Computed values

With DD-PBE0 on r2SCAN geometries, we obtain for an extra K atom in hydrogenated amorphous silicon carbonitride (SiCN:H) with 39% H (charge +1, Fermi level at mid-gap, mean over cells' lowest sites) (remark: not checked against measurements; the glass is a bond-switching model; the glass settled further in some cells) a formation energy with μ_K set to the energy of an isolated K atom of -1.61 eV.
With r2SCAN+rVV10, we obtain for one HF molecule in SiO2 (amorphous, Si:OH = 6:1, model formula Si36O75H6) (at one cell's lowest site, centred 2.38 Å from the nearest atom of the undisturbed glass, closest contact H to O 1.56 Å) (remark: not checked against measurements; the glass is a bond-switching model) an E_sol (vs. free gas, < 0 if bound) of -0.77 eV and an E_sol(with ZPE) − E_sol(without ZPE) of 0.08 eV.
Calculations on a Co_Ti center in Ti (titanium) [P63/mmc, No. 194] with PBEsol on r2SCAN geometries (remark: not checked against measurements) yield a dissolution energy of Co, referenced to bulk Co of 0.26 eV.
Calculations on one NH3 molecule in amorphous-phase Si4O5N2 (at one cell's lowest site, centred 2.41 Å from the nearest atom of the undisturbed glass, closest contact H to O 1.53 Å) with PBE0-D3(BJ) on r2SCAN+rVV10 geometries (remark: not checked against measurements; a learned potential made the glass; bonds of the glass change) yield an E_sol (vs. free gas, < 0 if bound) of -1.24 eV.
With RPBE on rescaled r2SCAN geometries, we obtain for the V_Ni–P complex in NiAl (nickel monoaluminide) [Pm-3m, No. 221] (P next to 8 Al and 6 Ni, including the vacancy's formation, P taken from P2 gas, removed Ni referred to the pure element) (remark: not checked against measurements) a heat of solution without zero-point correction of 1.38 eV and a ZPE-corrected solution energy (ZPE from r2SCAN) of 1.40 eV.
With r2SCAN+rVV10, we obtain for one Kr atom in amorphous-phase Si2N2O (at one cell's lowest site, centred 2.4 Å from the nearest atom of the undisturbed glass, closest contact Kr to O 2.65 Å) (remark: not checked against measurements; a learned potential made the glass) an E_sol (vs. free gas, < 0 if bound) of 1.40 eV and an E_sol(with ZPE) − E_sol(without ZPE) of 0.02 eV.
With RPBE on r2SCAN geometries, we obtain for a Cu_N center in Ti2CN [I41/amd, No. 141] (an ordered alloy) (remark: not checked against measurements) an E_sol(Cu) vs. bulk Cu and N2 of 5.05 eV.
With r2SCAN on r2SCAN+rVV10 geometries, we obtain for one Ne atom in trigonally bonded (sp²) a-BN (at one cell's lowest site, centred 2.86 Å from the nearest atom of the undisturbed glass, closest contact Ne to N 2.90 Å) (remark: not checked against measurements; the glass is a bond-switching model) an E_sol (vs. free gas, < 0 if bound) of 0.00 eV.
Calculations on interstitial Li in a bond-switching model of normal-density amorphous SiO2 (charge +1, Fermi level at mid-gap, mean over cells' lowest sites) with DD-PBE0 on r2SCAN geometries (remark: not checked against measurements; the glass is a bond-switching model) yield a formation energy with μ_Li set to the energy of an isolated Li atom of -3.90 eV.
Calculations on interstitial Pt in ZrN [Fm-3m] with PBEsol on r2SCAN geometries (remark: not checked against measurements; it pushes an atom of N off its site) yield a dissolution energy of Pt, referenced to bulk Pt of 8.53 eV.
With r2SCAN, we obtain for In interstitial in a-Si2N2O (charge +2, Fermi level at mid-gap, mean over cells' lowest sites) (remark: not checked against measurements; a learned potential made the glass; the guest binds to a flaw of the glass in some cells) a dissolution energy relative to bulk In of 3.15 eV and a formation energy with μ_In set to the energy of an isolated In atom of 0.75 eV.
With PBEsol on r2SCAN geometries, we obtain for an extra Mo atom in amorphous Ru46W28N26 (relaxed from the largest voids, mean over sites) (remark: not checked against measurements; a learned potential made the glass) a dissolution energy relative to bulk Mo of 0.04 eV.